At the r²SCAN+U level, monoclinic PbCd2CoF8 (#10) shows a magnitude of the Co spin magnetic moment with spin-orbit coupling of 2.70 μ_B.